According to RPBE//rev-vdW-DF2, adsorbed CHCNH₂ on Co/Si-terminated CoSi₂(110) (remark: the same calculation in rev-vdW-DF2 missed its lab check) has a surface binding energy of the adsorbate, Eb (negative if bound) of -2.12 eV and a formation energy relative to CH₄(g), NH₃(g) and H₂(g) of 3.14 eV.

According to r2SCAN+rVV10, WCl5 adsorbed on Si(111), with one CH3 on each top Si atom (coverage 0.87 per nm², intact) (remark: not checked against measurements; the gap nearly closes, so it's sensitive to the cell and method) has an adsorption energy, negative when adsorption is favourable of -0.59 eV.

At the rev-vdW-DF2//r2SCAN+rVV10 level, RuO4 adsorbed on amorphous HfO2 with 6.7 F per nm² (coverage 0.84 per nm², intact) (remark: not checked against measurements; the gap nearly closes, so it's sensitive to the cell and method; one small patch, and a learned potential made the glass; the surface is metastable, as it has a lower form) shows an adsorption energy, negative when adsorption is favourable of -0.76 eV.

According to optB88-vdW//rev-vdW-DF2, SiBr₄(ads) on Mo₃Si(110) with Si termination and a precoverage of 11.8 Si/nm² (periodic surface cell of 1.35 square nanometres) (remark: the same calculation in rev-vdW-DF2 missed its lab check on clean surfaces) has a surface binding energy of the adsorbate, Eb (negative if bound) of -0.70 eV.

According to RPBE-D3//r2SCAN+rVV10, MeOH adsorbed on Ge(111), with one H on each top Ge atom (not dissociated, surface concentration 0.80E14 cm-2) (remark: not checked against measurements) has an adsorption energy, negative when adsorption is favourable of -0.18 eV.

At the RPBE//rev-vdW-DF2 level, the O₂ adsorbate on Ru(0001) with an existing adlayer of 1.9 C5H4Me per nm² (periodic surface cell of 1.59 square nanometres) (remark: the same calculation in rev-vdW-DF2 missed its lab check on clean surfaces; an adsorbed state may be short-lived) shows a surface binding energy of the adsorbate, Eb (negative if bound) of -1.52 eV.

According to rev-vdW-DF2, NO on Cl/Mo(110) at an Cl precoverage of 8.9 atoms/nm² (periodic surface cell of 1.12 square nanometres) (remark: this method missed its lab check on clean surfaces) has a surface binding energy of the adsorbate, Eb (negative if bound) of -2.30 eV and an E_ads − E_ads(clean surface), positive if weaker of 1.53 eV.

At the RPBE-D3//r2SCAN+rVV10 level, SiH2(NEt2)2 adsorbed on bare InP(110) (coverage 0.51 per nm², intact) (remark: the same calculation in r2SCAN+rVV10 missed its lab check) shows an adsorption energy, negative when adsorption is favourable of -0.93 eV.

At the optB88-vdW//rev-vdW-DF2 level, Si₃H₈ on the Si-terminated (111) surface of NiSi₂ precovered with 15.6 Ni/nm² (periodic surface cell of 1.15 square nanometres) (remark: the same calculation in rev-vdW-DF2 missed its lab check on clean surfaces; an adsorbate has partly split; it may split as it lands) shows a surface binding energy of the adsorbate, Eb (negative if bound) of -2.87 eV.

According to r2SCAN+rVV10//rev-vdW-DF2, AlH₃(N(CH₃)₃) adsorbed on IrAl(110) terminated by both Al and Ir, precovered with 2.9 CH₂CHCH₂ per square nanometre (periodic surface cell of 1.02 square nanometres) (remark: the same calculation in rev-vdW-DF2 missed its lab check on clean surfaces; a bond is so stretched that an adsorbate may be little more than its pieces) has a surface binding energy of the adsorbate, Eb (negative if bound) of -3.59 eV.

At the rev-vdW-DF2//r2SCAN+rVV10 level, CF2 adsorbed on fluorinated α-Al2O3(0001), with 5.1 terminal F and 5.1 bridging F per nm² (coverage 0.73 per nm², intact) (remark: not checked against measurements) shows an adsorption energy, negative when adsorption is favourable of -0.93 eV.

According to RPBE//rev-vdW-DF2, Ir(CH₂CHCH₂)₃ adsorbed on Ir(111) with a precoverage of 3.7 NH nm⁻² (periodic surface cell of 1.61 square nanometres) (remark: the same calculation in rev-vdW-DF2 missed its lab check on clean surfaces; the layer rearranges into a lower form than its reference; the search may have missed a lower arrangement of the layer) has a surface binding energy of the adsorbate, Eb (negative if bound) of 0.81 eV.